## pristine NiAl(110), N atom (bonded to H and 2 C, and to Al of the surface) of intact adsorbed HNEtMe, adsorption density 1.08 nm⁻²
r²SCAN+rVV10 results
N-H bond distance: 1.02 Å
N-C bond distance: 1.48 Å
length of the N-Al bond to the substrate: 2.11 Å
Δz above the uppermost heavy atom of the adsorbate-free surface: 2.3 Å

## monoclinic (P21/c) Hf0.5Zr0.5O2 with Al on 9.38% of the cation sites and P on 9.38% of the cation sites, stress-free, one quasi-random Hf13Zr13Al3P3O64 cell
r²SCAN+rVV10 results
εr^S (static, mean): 18.8
smallest principal value of εr^S (static): 15.7
intermediate principal low-frequency dielectric constant at constant strain, ionic plus electronic: 18.7
highest principal static k value at fixed strain: 22.0

## In-Ga-Zn oxide (amorphous, 1:3:2 metal atomic ratio), O atom (bonded to 2 Ga and 1 Zn; 3.45 Å from the defect) at an O vacancy (charge +2; the missing O was bonded to 3 Ga; nearest metals Ga at 2.3 Å, Ga at 2.6 Å, Ga at 2.8 Å, Ga at 2.8 Å and Zn at 2.9 Å)
HSE06 on r²SCAN geometries results
remark: such values missed their lab check; a learned potential made the glass
C_Q(¹⁷O): 4.74 MHz

## the aqueous equilibrium [MoO(OH)4]⁻ + HF ⇌ [MoOF(OH)3]⁻ + H2O
ωB97M-V/SMD//B3LYP-D4 with 12 explicit outer waters results
remark: not checked against measurements, and ωB97M-V/SMD's mean absolute error on binding constants is 1.8 log units
log10(Keq) at T = 25 °C: 2.9
ΔrG⦵(25 °C): -16.7 kJ mol⁻¹